First-principles data

Within HSE, a complex of chlorine with a Si dangling bond (back-bonded to 2 Si + 1 O) in the near-interface region of HfSiO$_4$ on Si(001) (0.7 Å beneath the top (001) surface of Si in contact with HfSiO$_4$, interface 1) (remark: one site in one model; the site was built around H, so may be tight; a lower structure may be missing; not checked against measurements) is found to have a reaction energy ΔE for passivation with a reservoir of Cl$_2$ molecules (Fermi level in the middle of the silicon band gap, negative when exothermic) of -2.56 eV and a defect passivation energy with HCl as the reactant and 1/2 H$_2$ as the byproduct (Fermi energy at the center of the silicon bandgap, negative if exothermic) of -1.59 eV.

Within r²SCAN, a Si dangling bond (backed by three O) with added Cl near the interface of SiO2 on Si0.75Ge0.25(001) strained to Si (3.6 Å into the a-SiO$_2$ from interface 2) (remark: one site in one model; the site was built around H, so may be tight; a lower structure may be missing; not checked against measurements) is found to have a passivation reaction energy relative to Cl$_2$ molecules, with the Fermi level at Si$_{0.75}$Ge$_{0.25}$ midgap (negative if exothermic) of -3.71 eV and a passivation energy ΔE$_{pass}$ with HCl as precursor and 1/2 H$_2$ as by-product (negative = exothermic), E$_F$ at midgap of Si$_{0.75}$Ge$_{0.25}$ of -2.75 eV.